Computed values

At the rev-vdW-DF2 level, Pt replacing Be (PtBe) in beta-BeO (6.25% Pt) shows a total magnetic moment per cell of 2 Bohr magnetons and a maximum spin magnetic moment on a single atom of 1.207 Bohr magnetons.
According to r²SCAN, Sn replacing vanadium (Sn(V)) in A15 V3Pd (1 in 24) has an energy of substitution of 0.04 eV.